DFT results

Nb(CH3)3Cl2 adsorbed on H-precovered (9.8 nm⁻²) Si-terminated NbSi2(10-12), 1.53 nm² cell; RPBE//rev-vdW-DF2 (remark: the same calculation in rev-vdW-DF2 missed its lab check on clean surfaces; the layer rearranges into a higher form than its reference, and a lower one may exist); E_ads (negative if bound) 1.20 eV; change in adsorbate binding energy from the clean surface (positive = weakened, negative = strengthened) 0.78 eV
ScCp3 adsorbed on Al/Sc-terminated Al3Sc(111) precovered with 10.3 Sc per nm², 2.03 nm² cell; r²SCAN+rVV10//rev-vdW-DF2 (remark: the same calculation in rev-vdW-DF2 missed its lab check on clean surfaces; may include the slab's own magnetism; an adsorbed state may be short-lived; it may split as it lands); E_ads (negative if bound) -4.23 eV
InMe3 adsorbed on Ge(111), with one H on each top Ge atom, coverage 0.80 per nm², intact; rev-vdW-DF2//r²SCAN+rVV10 (remark: not checked against measurements; at best metastable, as a reacted form is lower in r2SCAN+rVV10); adsorption energy E_ads (negative = exothermic) -0.40 eV
SiCl4 adsorbed on Cl-precovered (5.2 nm⁻²) Si-terminated NiSi2(111), 1.15 nm² cell; RPBE//rev-vdW-DF2 (remark: the same calculation in rev-vdW-DF2 missed its lab check on clean surfaces); E_ads (negative if bound) 0.19 eV; change in adsorbate binding energy from the clean surface (positive = weakened, negative = strengthened) -0.04 eV
RhCl(CO)2* on Si-terminated RhSi(011) (MnP prototype, b < a < c) at a preadsorbed Si coverage of 12.6 nm⁻², 1.58 nm² cell; RPBE//rev-vdW-DF2 (remark: the same calculation in rev-vdW-DF2 missed its lab check on clean surfaces; the surface itself rearranges; an adsorbed state may be short-lived; it may split as it lands; the search may have missed a lower arrangement of the layer); E_ads (negative if bound) -1.77 eV; change in adsorbate binding energy from the clean surface (positive = weakened, negative = strengthened) 0.23 eV
Ru(C6H6)(tmm) adsorbed on Ru(0001) precovered with 7.5 NH per nm², 1.59 nm² cell, tmm: trimethylenemethane; optB88-vdW//rev-vdW-DF2 (remark: the same calculation in rev-vdW-DF2 missed its lab check on clean surfaces; the layer has a lower arrangement that the search missed); E_ads (negative if bound) -0.80 eV; change in adsorbate binding energy from the clean surface (positive = weakened, negative = strengthened) 0.85 eV
Ni(tmeda)Cl2 adsorbed on Ni/Si-terminated NiSi(111) precovered with 5.2 CH3 per nm², 1.54 nm² cell, tmeda: tetramethylethylenediamine; r²SCAN+rVV10//rev-vdW-DF2 (remark: the same calculation in rev-vdW-DF2 missed its lab check on clean surfaces; may be bound too weakly, as this method favours another spin); E_ads (negative if bound) -0.09 eV
MoH2Cp2 adsorbed on Mo(111); RPBE//rev-vdW-DF2 (remark: the same calculation in rev-vdW-DF2 missed its lab check; an adsorbate's ring lies on the surface, and has nearly left its metal; some starts fell apart, so it may be short-lived); E_ads (negative if bound) -2.78 eV; formation energy w.r.t. Mo(s) + CH4(g) + H2(g) 10.34 eV
AlHMe2 adsorbed on Si(111), with one H on each top Si atom, coverage 0.87 per nm², intact; HSE06-D3//r²SCAN+rVV10 (remark: not checked against measurements; counts from the monomer, though the vapour can be largely dimers); adsorption energy E_ads (negative = exothermic) -0.59 eV
SiMe3(NMe2) adsorbed on bare α-Al2O3(1-102), coverage 0.82 per nm², intact; RPBE-D3//r²SCAN+rVV10 (remark: not checked against measurements); adsorption energy E_ads (negative = exothermic) -1.61 eV
CF2 adsorbate on a (111) diamond face whose top carbon atoms each carry one hydrogen atom, coverage 1.14 per nm², intact; ωB97M-V//r²SCAN+rVV10 (remark: not checked against measurements); adsorption energy E_ads (negative = exothermic) -0.14 eV
SiCl4 adsorbed on Si-terminated TaSi2(10-12) precovered with 7.9 Cl per nm², 1.53 nm² cell; RPBE//rev-vdW-DF2 (remark: the same calculation in rev-vdW-DF2 missed its lab check on clean surfaces; the surface itself rearranges; the layer rearranges into a lower form than its reference; may include a further rebuilding of the surface); E_ads (negative if bound) 0.21 eV; change in adsorbate binding energy from the clean surface (positive = weakened, negative = strengthened) -0.02 eV
CH3 on Si-terminated tetragonal WSi2(112) with 6.4 preadsorbed Br atoms per nm², 1.24 nm² cell; rev-vdW-DF2 (remark: this method missed its lab check on clean surfaces; the surface itself rearranges; the layer rearranges into a higher form than its reference, and a lower one may exist; the layer has a lower arrangement that the search missed); E_ads (negative if bound) -2.03 eV; change in adsorbate binding energy from the clean surface (positive = weakened, negative = strengthened) 0.87 eV
HCN on η2-CuAl(001) with mixed Al/Cu termination (cell axes ordered b < c < a); optB88-vdW//rev-vdW-DF2 (remark: the same calculation in rev-vdW-DF2 missed its lab check); E_ads (negative if bound) -1.50 eV; E_form (ref. CH4(g), NH3(g), H2(g)) 1.60 eV
Al(C2H5)Cl2 adsorbed on the Al-terminated Ni2Al3(10-11) surface; rev-vdW-DF2 (remark: this method missed its lab check); E_ads (negative if bound) -2.41 eV; ΔE_f [Al(s), CH4(g), HCl(g), H2(g) reference] -3.16 eV
CH3 on Al/Ni-terminated NiAl(110) with preadsorbed Cp (3.7 nm⁻²), 1.64 nm² cell; rev-vdW-DF2 (remark: this method missed its lab check on clean surfaces); E_ads (negative if bound) -1.72 eV
Cl2 adsorbed on hydroxylated β-Ga2O3(010) with 5.8 terminal OH and 5.8 bridging OH per nm², coverage 0.73 per nm², intact; rev-vdW-DF2//r²SCAN+rVV10 (remark: not checked against measurements); adsorption energy E_ads (negative = exothermic) -0.45 eV
hexafluoroacetylacetone (enol) adsorbed on fluorinated rutile SnO2(110), with 4.7 terminal F and 4.7 bridging F per nm², coverage 0.78 per nm², intact; HSE06-D3//r²SCAN+rVV10 (remark: not checked against measurements; the gap nearly closes, so it's sensitive to the cell and method; depends on the slab's thickness); adsorption energy E_ads (negative = exothermic) -0.54 eV
Ir(EtCp)(chd) adsorbed on Ir(111) precovered with 5.6 CO per nm², 1.61 nm² cell, chd: 1,3-cyclohexadiene; r²SCAN+rVV10//rev-vdW-DF2 (remark: the same calculation in rev-vdW-DF2 missed its lab check on clean surfaces); E_ads (negative if bound) -1.55 eV; change in adsorbate binding energy from the clean surface (positive = weakened, negative = strengthened) 0.17 eV
Al(C2H5)3 adsorbed on (110)-oriented IrAl with Al/Ir termination after predeposition of 15.6 Ir atoms/nm², 1.02 nm² cell; rev-vdW-DF2 (remark: this method missed its lab check on clean surfaces; a bond is so stretched that an adsorbate may be little more than its pieces; an adsorbed state may be short-lived; it may split as it lands); E_ads (negative if bound) -3.23 eV
Co(iPr-amd)2 adsorbed on Si-terminated CoSi2(111) precovered with 4.0 I per nm², 1.49 nm² cell, iPr-amd: N,N'-diisopropylacetamidinate; rev-vdW-DF2 (remark: this method missed its lab check on clean surfaces); E_ads (negative if bound) -1.57 eV
Rh(acac)(CO)2 adsorbed on the (111) surface of Rh precovered by Al at 11.4 per nm², 1.57 nm² cell, acac: acetylacetonate; optB88-vdW//rev-vdW-DF2 (remark: the same calculation in rev-vdW-DF2 missed its lab check on clean surfaces; the surface itself rearranges; a bond is so stretched that an adsorbate may be little more than its pieces; it may split as it lands; the layer has a lower arrangement that the search missed; the search may have missed a lower arrangement of the layer); E_ads (negative if bound) -4.35 eV
GaEt3/Ta(110) (clean surface), coverage 0.81 per nm², intact; rev-vdW-DF2 (remark: the same calculation in r2SCAN+rVV10 missed its lab check; at best metastable, as a reacted form is lower in r2SCAN+rVV10); adsorption energy E_ads (negative = exothermic) -2.13 eV
atomic N adsorbed on the clean InAs(110) surface, coverage 0.64 per nm²; RPBE-D3//r²SCAN+rVV10 (remark: the same calculation in r2SCAN+rVV10 missed its lab check; a bond of the surface opens); adsorption energy E_ads (negative = exothermic) -2.86 eV; adsorption energy referenced to half a gas-phase N2 molecule 2.19 eV